First-principles data

low-density non-crystalline InGaZnO4 (mass density 4.75 g/cm³), Ga atom (neighbours O at 1.82, 1.88 and 1.91 Å; H at 1.55 Å; nearest metal Zn at 2.96 Å; 1.55 Å from the defect) at an O vacancy holding one H (charge -1; as H on metal; the missing O was bonded to 2 In and 1 Ga; nearest metals Ga at 1.7 Å, In at 2.6 Å, Ga at 3.2 Å, Zn at 3.3 Å and In at 3.5 Å); HSE06 on r2SCAN geometries (remark: such values missed their lab check; a learned potential made the glass; it may ionize in a larger cell; metals trap two of the electrons, and in HSE06 such forms are almost never as stable as charge +1); C_Q (e²qQ/h) of ⁷¹Ga: -27.8 MHz; asymmetry parameter η of the electric field gradient tensor: 0.09
α-cristobalite SiO2(101) with 4.9 single silanols per nm², reaction O-MoCl4* + GeH4 → O-MoHCl3* + GeH3Cl (ligand swap with a co-reactant; following O-H* + MoCl5 → O-MoCl4* + HCl; the grafted Mo is bonded to one O of the surface), 1.63 nm² cell; rev-vdW-DF2//r2SCAN+rVV10 (remark: not checked against measurements); reactant adsorption energy (negative if bound): -0.11 eV; reaction energy from separated reactants to separated products: 0.43 eV; reaction energy from separated reactants to adsorbed products, before desorption: -0.11 eV; desorption energy of the gaseous product: 0.53 eV